{"compound": "H loss from adsorbed HCOOH to give COOH* and H* on Rh(111) after preadsorption of 1.3 C5H5 per nm²", "system": "1.57 nm² surface supercell", "method": "RPBE//rev-vdW-DF2", "remark": "the clean surface's cell may differ in width; the clean surface's value is doubtful", "energy of the transition state less that on the clean surface, both relative to the gas [eV]": 0.04}
{"compound": "monoclinic ZrO2", "space_group": "P21/c", "system": "Tc on Zr's site, charge +2, spin 1/2, about C1 symmetry, nucleus: Zr with 7 O at 2.04 to 2.27 Å, 3.44 Å from the atom with the most spin", "method": "r2SCAN on HSE06 geometries", "remark": "hardly checked against measurements for such a metal; the isotropic part lacks core polarization; in a test radical the isotropic part was over 25% off the all-electron value", "axial ⁹¹Zr hyperfine coupling b (A∥ = a + 2b) [MHz]": -1.91}
{"compound": "bixbyite diindium trioxide", "space_group": "Ia-3", "system": "pair made of substitutional Mo on the In site and substitutional Ga on the In site, charge +1, spin 1, on the In site with 6 O at a mean 2.18 Å and the In site with 6 O at a mean 2.19 Å, about C1 symmetry, nucleus: In with 6 O at 2.13 to 2.27 Å, 3.33 Å from the atom with the most spin", "method": "DD-PBE0 on HSE06 geometries", "quadrupole coupling eQVzz/h of ¹¹⁵In [MHz]": -120, "net spin on the atom (in its Voronoi cell) [electrons]": 0.007}
{"compound": "Ta_3 on TiN(111):F, with F in all sites of the next N layer", "system": "putative ground state, reactive adsorption included", "method": "RPBE", "remark": "the same calculation in r2SCAN+rVV10 missed its lab check; it reacts with the surface, and a lower structure may well be missing; an idealized termination", "binding energy per atom against isolated adatoms (positive if bound) [eV]": 1.04, "energy per atom relative to the bulk metal [eV]": 2.04, "binding energy per atom against free atoms (positive if bound) [eV]": 5.44}
{"compound": "rhombohedral lanthanum aluminium oxide", "space_group": "R-3c", "system": "pair made of an O vacancy and substitutional Si on the Al site, most stable configuration of each charge state", "method": "DD-r2SCAN", "remark": "rough, as the host's stress is far from linear; the pair may not be bound; not checked against measurements", "relaxation volume (charge +3, Fermi level at the valence band top) [Å³]": -1.3, "relaxation volume (charge +3, Fermi level at the conduction band bottom) [Å³]": -5.3, "slope of the formation energy with tensile biaxial strain in the (001) plane (charge +3, Fermi level at the valence band top) [meV/%]": 57, "slope of the formation energy with tensile strain under uniaxial stress along [100] (charge +3, Fermi level at the valence band top, minimum over orientations) [meV/%]": -5, "slope of the formation energy with tensile strain under uniaxial stress along [100] (charge +3, Fermi level at the valence band top, maximum over orientations) [meV/%]": 23}
{"compound": "the reactant complex of the gas-phase oxidative addition MoHCp(CO)2 + HCl → MoH2CpCl(CO)2", "system": "singlet", "method": "PW6B95-D3(BJ)//ωB97X-D3(BJ)", "remark": "not checked against measurements", "enthalpy at 298 K relative to the separated reactants [kJ/mol]": -53.9}
{"compound": "SiH3Cl* dissociation into SiH2Cl* and H* on the Si-terminated (112) surface of tetragonal WSi2 with 8.0 preadsorbed Cl atoms per nm²", "system": "1.24 nm² surface supercell", "method": "harmonic transition-state theory on rev-vdW-DF2", "remark": "this method missed its lab check on clean surfaces' barriers; the layer has a lower arrangement that the search missed; the surface itself rearranges; the layer rearranges into a higher form than its reference, and a lower one may exist; may include a further rebuilding of the surface", "log10 of the reaction probability per collision from the gas (300 °C, if the layer doesn't block it)": -13.0}
{"compound": "intermediate in the aqueous oxidation of the Si-Si bond of SiH3-SiH3 (a cluster model of silicon) by H2O2 with HCl", "system": "3 further explicit waters, etchant at 1 mol/L, its parts already together, multistep oxidation; at this point: adduct", "method": "ωB97M-V/SMD//B3LYP-D4", "Si-Si Wiberg bond order (bond to the leaving group)": 0.98, "intrinsic atomic orbital charge on the central Si [e]": 0.48, "intrinsic atomic orbital charge on the leaving Si [e]": 0.35, "Si-O Wiberg bond order (new bond)": 0.22}
{"compound": "amorphous La2Hf2O7", "system": "reaction Hf-O + NH3 → Hf-NH2 + H-O of one molecule with one Hf-O bond, at one 2.02 Å bond picked as typical, with the attacked Hf bonded to 6 O, and the leaving O to 2 Hf and 1 La at angles of 104° and 138° to the bond", "method": "PBE0-D3(BJ) on r2SCAN+rVV10 geometries", "remark": "a learned potential made the glass; the attacked bond doesn't fully break", "theoretical gap of the cell at Γ (at the transition state) [eV]": 5.71, "theoretical gap of the cell at Γ (in the product) [eV]": 5.60}
{"compound": "A-lanthanum sesquioxide", "system": "pair made of a La vacancy and substitutional N on the O site, charge +2, at a 4-fold site of O, C1 symmetry, local vibrational mode: the 3rd highest of 3", "method": "DFT (r2SCAN)", "remark": "its lab check passed, but had no case like this", "harmonic wavenumber [cm-1]": 829, "harmonic wavenumber (¹⁵N in place of ¹⁴N at the defect's N) [cm-1]": 824}
{"compound": "B1-phase GaN with Zn occupying 25% and Ge occupying 25% of cation sites", "system": "0 GPa, Ga24Zn12Ge12N48 quasirandom supercell, single configuration", "method": "DFT (LDA)", "remark": "not checked against measurements", "lattice constant a [Å]": 4.198}
{"compound": "solution-phase reaction [WO3(OH)]⁻ + C6H6O ⇌ [WO2(C6H5O)(OH)2]⁻ in water", "system": "ligand, in any protonation state: phenolate", "method": "PBE0-D3(BJ)/SMD//B3LYP-D4 with 12 explicit outer waters", "remark": "not checked against measurements, and ωB97M-V/SMD's mean absolute error on binding constants is 2.5 log units", "log10 of the equilibrium constant at 25 °C": -4.2}